Mg_Ag in Au₃Ag₂Sn₂ (C2/m) (1 in 8) was studied in hybrid DFT (HSE06), where its density of states within about 0.4 eV of the Fermi level equals 0.256 states/eV per atom.

Pb4AtI7 (Cm) was studied in r2SCAN+rVV10, where its formation energy equals -0.99 eV per atom.

Vac_P (q = 0) in BSiPN₄ (R3) (49-atom cell) was studied in DFT (PBEsol) (remark: doubtful), where its calculated widest gap near the Fermi level equals 1.938 eV.

Within HISS, Tl_In in chalcopyrite CuInS₂ (10% Tl) is found to have a calculated widest gap near the Fermi level of 1.756 eV and a calculated gap between filled and empty levels of 1.756 eV. In the lab, undoped CuInS2 (I-42d) shows a band gap of 1.55 eV (bulk).

Within HISS, a 2D form of Mg₂MnCl₆ (C2/m) (2 layers) is found to have a net magnetic moment of 0.56 μB per atom.

Vac_Na (q = 0) in NaBiF₆ (R-3) (32-atom cell, from the pure elements) was studied in DFT (r2SCAN), where its formation energy equals 8.38 eV.

RbTl₂F₇ (Cmmm) was studied in N12, where its mean electronic relative permittivity equals 2.700 and its long-wavelength refractive index (mean over directions) equals 1.643.

Within rVV10, Va_Te (q = 0) (site 3 of 4) in Mo₃VSe₄Te₄ (P3m1) (36-atom cell) (remark: doubtful: the moment doesn't fit the electron count, so bands are partly filled on this k-mesh) is found to have a density of states within about 0.4 eV of the Fermi level of 0.298 states/eV per atom, a spin polarisation near the Fermi level of -13.71 %, a net spin moment of the cell of 2.637 μB and a largest spin moment on one atom of 0.859 μB.

Within DFT (PBEsol), Ti₄C₂SbP (P-6m2) is found to have a formation energy of -0.95 eV per atom.

Vanadium at the titanium position in TiW₂ (Fd-3m) (1 in 8) was studied in DFT (r2SCAN), where its density of states within about 0.4 eV of the Fermi level equals 0.483 states/eV per atom.

Within rMS-RPBEl, Sc₄AsP₂S (Cmmm) is found to have a density of states within about 0.4 eV of the Fermi level of 0.235 states/eV per atom.

A (0001)-oriented surface of Sc₄Ir₂Si (R-3m) (14.6 Å film) was studied in hybrid DFT (HSE06), where its work function equals 2.63 eV.

Within DFT (r2SCAN), LiNiF₃ (R-3) is found to have a lattice constant a of 5.046 Å and a lattice constant c of 13.86 Å.

ZrRhAu (I4mm) was studied in PET-OMAD-S (machine-learned potential) (remark: without LO-TO splitting), where its highest zone-center phonon frequency equals 177 cm⁻¹.

A (010)-oriented surface of ordered Sn₀.₄Si₀.₂Ge₀.₄ (C2/m) (5.7 Å film) was studied in r2SCAN+rVV10 (remark: doubtful: it includes the strain energy of another functional's geometry), where its surface energy equals 0.72 J/m².

Vac_Hf (q = 0) in HfCuAl₅ (P4/mmm) (28-atom cell, from the pure elements) was studied in PET-OMAD-S (machine-learned potential), where its formation energy equals 1.45 eV.

A (010)-oriented surface of Ag₂Cu₂TeO₆ (C2/m) (13.2 Å film) was studied in DFT (PBEsol) (remark: not the ground state), where its net magnetic moment equals 0.14 μB per atom.

A (001)-oriented surface of MgIn₄Ga₄ (I4/mmm) (4.7 Å film) was studied in hybrid DFT (HSE06) (remark: doubtful), where its calculated band gap equals 0.35 eV.

Pt_Ni in Hf₄NiSi (I422) (1 in 4) was studied in hybrid DFT (HSE06) (remark: doubtful: it includes the strain energy of another functional's geometry), where its substitution energy equals -1.49 eV.

Within DFT (LDA), a neutral Y vacancy in Mg3Y3Ir2Zn (P31m) (27-atom cell) is found to have a density of states within about 0.4 eV of the Fermi level of 0.633 states/eV per atom.

Within r2SCANh, a (010)-oriented surface of CdPbAsP (Cc) (12.9 Å film) is found to have a calculated band gap of 0.77 eV.

Ti₄Co (I4/m) was studied in MACE-MPA-0 (machine-learned potential), where its formation energy equals -0.18 eV per atom.

Si_Co (q = 0) in CoPdSi₄ (R-3m) (24-atom cell, from the pure elements) was studied in SevenNet-l3i5 (machine-learned potential), where its formation energy equals 3.27 eV.

Ti_Sc in MgLaSc₂Pd₄ (R-3m) (1 in 8) was studied in DFT (r2SCAN), where its density of states within about 0.4 eV of the Fermi level equals 0.635 states/eV per atom.